Computed values

r2SCAN-L run on Sr2Pd4As3 (space group I-4m2) finished: density of states within about 0.4 eV of the Fermi level = 0.422 states/eV per atom
r2SCAN+D3(BJ) run on Ag4Cu (100) surface (space group P4/nmm), 11.4 Å thick finished: surface energy = 1.6 J/m2
MACE-MPA-0+D3(BJ) (machine-learned potential) run on SnGe2SiTe8 (space group P-4) finished: volume = 33 Å³/atom
LDA run on AgPdZnSi2 (space group C2) (remark: doubtful: it includes the strain energy of another functional's geometry) finished: energy of mixing from Pd2ZnSi2 and Ag2ZnSi2 in the C2/m structure = -3.401 meV/atom
HSE06 run on Sr7Ag3 (space group P6_3mc), In_Ag center, substitution level 1/12 finished: density of states within about 0.4 eV of the Fermi level = 0.737 states/eV per atom
HSE06 run on Ga4NP2As (space group Cm), C_N center, substitution level 1/4 finished: calculated widest gap near the Fermi level = 0.428 eV, calculated gap between filled and empty levels = 0.000 eV
PET-OMat-S (machine-learned potential) run on TaNi2P2 (space group P-3m1) finished: formation energy = -0.6 eV/atom
HSEsol run on CrSeBr (space group P3m1), sheet, 1 layer (remark: doubtful) finished: ionization potential = 6.5 eV
r2SCAN+SOC run on HfZr2TaN4 (space group P-6m2), Hf_Ta^0 center, supercell size: 32 atoms, reference: pure elements (remark: doubtful: it includes the strain energy of another functional's geometry) finished: formation energy = -1.4 eV
HSE06 run on WRu5 (10-10) surface (space group P-62m), 12.2 Å thick finished: density of states within about 0.2 eV of the Fermi level = 0.815 states/eV per atom
r2SCAN run on TlSe-type thallium monosulfide (101) surface, 10.2 Å thick finished: ionization potential = 5.1 eV
HSE06 run on Bi2O2Te (space group I4/mmm), Pd substituting for Bi, 1 in 10 finished: substitution energy = 0.5 eV
HSE06 run on La3Cr2N6 (101) surface (space group I4/mmm), 3.7 Å thick finished: density of states within about 0.2 eV of the Fermi level = 0.069 states/eV per atom, spin polarisation near the Fermi level = 100 %
MACE-MPA-0 (machine-learned potential) run on NbVCo2Ge2 (space group Pm), neutral V-on-Nb antisite (site 4 of 4), 48-atom cell, from the pure elements finished: formation energy = 0.4 eV
PBEsol run on Ga2AlAsTe3 (010) surface (space group Cm), 10.2 Å thick finished: electron affinity = 4.3 eV
HSE06 run on TaWS2Se2, Sb_Se center (next to 1 Ta and 2 W) in a sheet, substitution level 1/12 (remark: doubtful) finished: work function = 5.9 eV